First-principles data

At the HSE06 level, Cu2HgGeTe2Se2 (C2) shows a HSE06 BTE mean free path Λ_50 at 50% thermal conductivity accumulation at 300 K of 82.9 nm and a fraction of the scattering of heat-carrying phonons arising from four-phonon (4ph) processes in an HSE06 Boltzmann transport calculation at 300 K of 20.0 %.
According to HSE06, Ho5CuS4 (C2/m) has a HSE06 BTE mean free path Λ_50 at 50% thermal conductivity accumulation at 300 K of 95.9 nm and a fraction of the scattering of heat-carrying phonons arising from four-phonon (4ph) processes in an HSE06 Boltzmann transport calculation at 300 K of 15.7 %.
At the HSE06 level, CuV2O6 (P-1) shows a HSE06 BTE mean free path Λ_50 at 50% thermal conductivity accumulation at 300 K of 4.3 nm and a fraction of the scattering of heat-carrying phonons arising from four-phonon (4ph) processes in an HSE06 Boltzmann transport calculation at 300 K of 21.3 %.
At the HSE06 level, the magnesium nickel oxide MgNi4O8 (#166) shows a HSE06 BTE mean free path Λ_50 at 50% thermal conductivity accumulation at 300 K of 74.1 nm and a four-phonon contribution to the total scattering rate of heat-carrying phonons at 300 K (HSE06) of 3 %.
According to HSE06, the strontium ruthenium oxide Sr2Ru3O8 (#12) has a HSE06 BTE mean free path Λ_50 at 50% thermal conductivity accumulation at 300 K of 38.8 nm, a fraction of the scattering of heat-carrying phonons arising from four-phonon (4ph) processes in an HSE06 Boltzmann transport calculation at 300 K of 3.1 % and a κ_L enhancement of the isotopically pure crystal over natural abundance at 300 K in HSE06 of 0.82 %.
According to HSE06, the lithium chromium vanadium oxide Li3CrV2O6 (#12) has a HSE06 BTE mean free path Λ_50 at 50% thermal conductivity accumulation at 300 K of 18.4 nm and a fraction of the scattering of heat-carrying phonons arising from four-phonon (4ph) processes in an HSE06 Boltzmann transport calculation at 300 K of 12.5 %.
At the HSE06 level, the copper zinc vanadium oxide CuZn2V2O8 (#2) shows a HSE06 BTE mean free path Λ_50 at 50% thermal conductivity accumulation at 300 K of 38.7 nm and a fraction of the scattering of heat-carrying phonons arising from four-phonon (4ph) processes in an HSE06 Boltzmann transport calculation at 300 K of 9.0 %.
At the HSE06 level, double perovskite strontium nickel molybdate (#87) shows a HSE06 BTE mean free path Λ_50 at 50% thermal conductivity accumulation at 300 K of 2.3 nm and a fraction of the scattering of heat-carrying phonons arising from four-phonon (4ph) processes in an HSE06 Boltzmann transport calculation at 300 K of 19.4 %.
According to HSE06, σ-nickel(II) pyrophosphate (#14) has a HSE06 BTE mean free path Λ_50 at 50% thermal conductivity accumulation at 300 K of 12.8 nm and a fraction of the scattering of heat-carrying phonons arising from four-phonon (4ph) processes in an HSE06 Boltzmann transport calculation at 300 K of 17.9 %.
At the HSE06 level, CdIn4Sb4S (#160) shows a HSE06 BTE mean free path Λ_50 at 50% thermal conductivity accumulation at 300 K of 104.1 nm, a fraction of the scattering of heat-carrying phonons arising from four-phonon (4ph) processes in an HSE06 Boltzmann transport calculation at 300 K of 22.6 % and a κ_L enhancement of the isotopically pure crystal over natural abundance at 300 K in HSE06 of 0.28 %.
At the HSE06 level, the calcium tin nitride Ca3Sn2N2 (#139) shows a HSE06 BTE mean free path Λ_50 at 50% thermal conductivity accumulation at 300 K of 10.1 nm and a fraction of the scattering of heat-carrying phonons arising from four-phonon (4ph) processes in an HSE06 Boltzmann transport calculation at 300 K of 17.4 %.
At the HSE06 level, Rb2InGe4As7 (#8) shows a HSE06 BTE mean free path Λ_50 at 50% thermal conductivity accumulation at 300 K of 11.0 nm, a HSE06-BTE average κ_lat at 300 K with no isotope scattering of 1.29 W/(m K) and a fraction of the scattering of heat-carrying phonons arising from four-phonon (4ph) processes in an HSE06 Boltzmann transport calculation at 300 K of 17.0 %.
According to HSE06, Ni3(AsO4)2 (Cmce) has a HSE06 BTE mean free path Λ_50 at 50% thermal conductivity accumulation at 300 K of 68.5 nm, a fraction of the scattering of heat-carrying phonons arising from four-phonon (4ph) processes in an HSE06 Boltzmann transport calculation at 300 K of 2.8 % and a κ_L enhancement of the isotopically pure crystal over natural abundance at 300 K in HSE06 of 0.9 %.
At the HSE06 level, NiPdF6 (R-3) shows a HSE06 BTE mean free path Λ_50 at 50% thermal conductivity accumulation at 300 K of 38.2 nm and a fraction of the scattering of heat-carrying phonons arising from four-phonon (4ph) processes in an HSE06 Boltzmann transport calculation at 300 K of 8.2 %.
At the HSE06 level, samarium(III) telluride (#62) shows a HSE06 BTE mean free path Λ_50 at 50% thermal conductivity accumulation at 300 K of 13.2 nm and a fraction of the scattering of heat-carrying phonons arising from four-phonon (4ph) processes in an HSE06 Boltzmann transport calculation at 300 K of 9.1 %.
According to HSE06, Sc2SiTe (#166) has a HSE06 BTE mean free path Λ_50 at 50% thermal conductivity accumulation at 300 K of 30.7 nm and a fraction of the scattering of heat-carrying phonons arising from four-phonon (4ph) processes in an HSE06 Boltzmann transport calculation at 300 K of 6.8 %.
According to HSE06, BaSi4O9 (P321) has a HSE06 BTE mean free path Λ_50 at 50% thermal conductivity accumulation at 300 K of 16.8 nm and a fraction of the scattering of heat-carrying phonons arising from four-phonon (4ph) processes in an HSE06 Boltzmann transport calculation at 300 K of 6.5 %.
According to HSE06, the yttrium indium telluride Y3InTe2 (#71) has a HSE06 BTE mean free path Λ_50 at 50% thermal conductivity accumulation at 300 K of 30.3 nm and a fraction of the scattering of heat-carrying phonons arising from four-phonon (4ph) processes in an HSE06 Boltzmann transport calculation at 300 K of 9.8 %.
At the HSE06 level, the strontium niobium oxide Sr5Nb4O15 (#165) shows a HSE06 BTE mean free path Λ_50 at 50% thermal conductivity accumulation at 300 K of 10.2 nm, a HSE06-BTE average κ_lat at 300 K with no isotope scattering of 2.04 W/(m K) and a fraction of the scattering of heat-carrying phonons arising from four-phonon (4ph) processes in an HSE06 Boltzmann transport calculation at 300 K of 9.4 %.
At the HSE06 level, CaNiSi2O6 (#15) shows a HSE06 BTE mean free path Λ_50 at 50% thermal conductivity accumulation at 300 K of 24.5 nm and a fraction of the scattering of heat-carrying phonons arising from four-phonon (4ph) processes in an HSE06 Boltzmann transport calculation at 300 K of 7.1 %.
According to HSE06, AgIn3As2Te2 (#115) has a HSE06 BTE mean free path Λ_50 at 50% thermal conductivity accumulation at 300 K of 37.3 nm and a fraction of the scattering of heat-carrying phonons arising from four-phonon (4ph) processes in an HSE06 Boltzmann transport calculation at 300 K of 23.5 %.
According to HSE06, Sc2GeO5 (#15) has a HSE06 BTE mean free path Λ_50 at 50% thermal conductivity accumulation at 300 K of 81.7 nm, a HSE06-BTE average κ_lat at 300 K with no isotope scattering of 9.92 W/(m K), a fraction of the scattering of heat-carrying phonons arising from four-phonon (4ph) processes in an HSE06 Boltzmann transport calculation at 300 K of 3.0 % and a highest principal lattice thermal conductivity at 300 K from the Peierls–Boltzmann equation with the HSE06 hybrid functional of 10.73 W/(m K).
At the HSE06 level, MnVO4 (Imma) shows a HSE06 BTE mean free path Λ_50 at 50% thermal conductivity accumulation at 300 K of 16.9 nm and a fraction of the scattering of heat-carrying phonons arising from four-phonon (4ph) processes in an HSE06 Boltzmann transport calculation at 300 K of 21.7 %.
According to HSE06, NiGeO3 (#148) has a HSE06 BTE mean free path Λ_50 at 50% thermal conductivity accumulation at 300 K of 66.5 nm, a fraction of the scattering of heat-carrying phonons arising from four-phonon (4ph) processes in an HSE06 Boltzmann transport calculation at 300 K of 3.3 % and a κ_L enhancement of the isotopically pure crystal over natural abundance at 300 K in HSE06 of 2.2 %.
According to HSE06, LaCrTeO6 (#163) has a HSE06 BTE mean free path Λ_50 at 50% thermal conductivity accumulation at 300 K of 26.2 nm and a fraction of the scattering of heat-carrying phonons arising from four-phonon (4ph) processes in an HSE06 Boltzmann transport calculation at 300 K of 4.9 %.
According to HSE06, CuNiMnO4 (Imma) has a HSE06 BTE mean free path Λ_50 at 50% thermal conductivity accumulation at 300 K of 20.0 nm and a fraction of the scattering of heat-carrying phonons arising from four-phonon (4ph) processes in an HSE06 Boltzmann transport calculation at 300 K of 13.4 %.